First-principles data

| compound | symmetry | case | functional | remark | result |
|---|---|---|---|---|---|
| ordered W0.4Mo0.6Se2 | - | S replacing Se (site 2 of 5) in a sheet, 1 in 20 | DFT (LDA) | - | E_vac − E_VBM 5.68 eV |
| BiBa2KO | P2/m | S replacing O, 1 in 6 | TM | doubtful: it includes the strain energy of another functional's geometry | energy of substitution 1.79 eV |
| PtGeS2Se | C2/m | - | DFT-PBEsol | doubtful: it includes the strain energy of another functional's geometry | E_form -0.31 eV per atom |
| ZnHfMg | P4/nmm | (100) facet, 8.0 Å film | HSEsol+SOC | - | E_vac − EF 3.45 eV |
| W8Mo | I4/mmm | neutral N interstitial, 27-atom cell, W-rich | r2SCAN-L | doubtful: it includes the strain energy of another functional's geometry | formation energy 1.52 eV |
| Ti5N2 | P-1 | neutral vacant Ti site (site 1 of 3), 28-atom cell | DFT-PBEsol | - | mean density of states in a window of roughly ±0.4 eV centred on EF 0.829 states/eV per atom |
| Mn3Ga4 | R-3m | - | r2SCAN+rVV10 | - | mean density of states in a window of roughly ±0.2 eV centred on EF 0.434 states/eV per atom; spin polarisation near the Fermi level -25.76 %; largest atomic spin magnetic moment 3.162 μ_B |
| ZnZr2Si | Amm2 | (010) facet, 7.6 Å film | DFT (LDA) | - | calculated energy band gap 0.00 eV |
| Rb2Ba3Cu2Sb2S10 | P-1 | Cl substituting for S (next to 1 Sb), 1 in 20 | DFT-HSE06 | - | calculated largest Eg near the Fermi energy 1.193 eV; calculated gap between the highest occupied and lowest unoccupied levels 1.012 eV; cell spin magnetic moment 1 μ_B; largest atomic spin magnetic moment 0.339 μ_B |
| BaIrO4 | C2/c | - | DFT-r2SCAN | - | largest atomic spin magnetic moment 0.487 μ_B |
| SrN6 | Fddd | (010) surface, 14.4 Å film | TPSS | - | calculated Eg (direct) 3.845 eV |
| ordered Ge0.5Si0.5O2 | P-421m | neutral vacant Si site, 24-atom cell | DFT-r2SCAN | - | cell spin magnetic moment 3.994 μ_B; largest atomic spin magnetic moment 0.571 μ_B |
| Ta2Ba3O7 | I4/mmm | neutral interstitial C atom, 24-atom cell | DFT-r2SCAN | - | mean density of states in a window of roughly ±0.4 eV centred on EF 0.215 states/eV per atom |
| MnTlCl3 | Pnma | (001) facet, 14.4 Å film | DFT-r2SCAN | - | electron affinity 3.34 eV |
| 2H-AlN | - | - | DFT (LDA) | - | direction-averaged hole mass mh (harmonic mean) 0.679 m_0 |
| TiNb2Se6 | - | Cl replacing Se (next to 1 Nb and 2 Ti) in a sheet, 1 in 18 | HSE12+SOC | - | mean density of states in a window of roughly ±0.4 eV centred on EF 0.197 states/eV per atom |
| Ga2Ca3Ge4 | C2/m | Al replacing Ge (next to 1 Ga and 2 Ge), 1 in 12 | DFT-PBEsol | - | mean density of states in a window of roughly ±0.4 eV centred on EF 0.262 states/eV per atom |
| ordered Sc0.5In0.5N | Pmc21 | (010) facet, 12.2 Å film | DFT (LDA) | - | calculated energy band gap 1.22 eV |
| In3Zr | - | (100) thin film, about 11 Å thick, with Al for the outermost In | DFT-HSE06 | - | E_vac − EF 4.15 eV |
| AuCo2Si4 | R-3m | Ge replacing Si (10-fold site), 1 in 16 | DFT (LDA) | doubtful: it includes the strain energy of another functional's geometry | energy of substitution 0.76 eV |
| AuCs2Sb | Cmcm | neutral vacant Sb site, 32-atom cell | DFT-r2SCAN | doubtful: the moment doesn't fit the electron count, so bands are partly filled on this k-mesh | cell spin magnetic moment 0.872 μ_B; largest atomic spin magnetic moment 0.021 μ_B |
| SnZnCu2SSe3 | P1 | P replacing S, 1 in 4 | optB86b-vdW | doubtful: it includes the strain energy of another functional's geometry | energy of substitution 1.19 eV |
| Ni6Zn2Ge | P-62m | neutral Ni vacancy (13-fold site), 27-atom cell, from the pure elements | DFT-PBEsol | - | formation energy 1.32 eV |
| Cu3Pd13 | Amm2 | neutral interstitial C atom, 32-atom cell, Pd-rich | DFT-PBEsol | - | formation energy 0.45 eV |